Simulation summary

Compound  Space group  Case  Method  Remark  Result
fluorite-type PtSn2  -  -  DFT-LDA  -  elastic modulus C44 18.43 GPa
Sn2GeSi  P3m1  -  DFT-LDA  doubtful  elastic modulus C44 31.71 GPa; Poisson's ratio νH in the Hill approximation 0.242; estimated Vickers hardness (empirical correlation) 5.758 GPa; polycrystalline longitudinal elastic wave velocity vl 4.597 km s⁻¹; transverse sound velocity vt of the polycrystalline aggregate 2.683 km s⁻¹; Debye temperature ΘD from the average sound velocity 297.2 K
Fe4Pd  I4/mmm  -  PET-OMat-S (machine-learned potential)  -  elastic modulus C44 84.87 GPa; Poisson's ratio νH in the Hill approximation 0.372; polycrystalline longitudinal elastic wave velocity vl 5.179 km s⁻¹; transverse sound velocity vt of the polycrystalline aggregate 2.338 km s⁻¹; Debye temperature ΘD from the average sound velocity 336.9 K
InGaS2  P-3m1  -  PET-OMAD-S+D3(BJ) (machine-learned potential)  -  elastic modulus C44 12.67 GPa; Poisson's ratio νH in the Hill approximation 0.273
calcium zinc oxide CaZn3O4  I-42m  -  MACE-MPA-0 (machine-learned potential)  -  elastic modulus C44 44.41 GPa; Poisson's ratio νH in the Hill approximation 0.379; polycrystalline longitudinal elastic wave velocity vl 5.656 km s⁻¹; transverse sound velocity vt of the polycrystalline aggregate 2.499 km s⁻¹; Debye temperature ΘD from the average sound velocity 351.9 K
Cu-In compound Cu3In  Pm-3m  on the lattice of Cu3Ge  DFT (PBE)  -  elastic modulus C44 92.69 GPa; Poisson's ratio νH in the Hill approximation 0.365; polycrystalline longitudinal elastic wave velocity vl 5.151 km s⁻¹; transverse sound velocity vt of the polycrystalline aggregate 2.376 km s⁻¹; Debye temperature ΘD from the average sound velocity 339.5 K
Ga4Al3N3As4  R3m  -  PET-MAD-S 1.6 (machine-learned potential)  -  elastic modulus C44 45.19 GPa
La-V-Zn compound LaVZn2  P4/mmm  -  PET-OMat-S (machine-learned potential)  not the ground state  elastic modulus C44 41.02 GPa; Poisson's ratio νH in the Hill approximation 0.327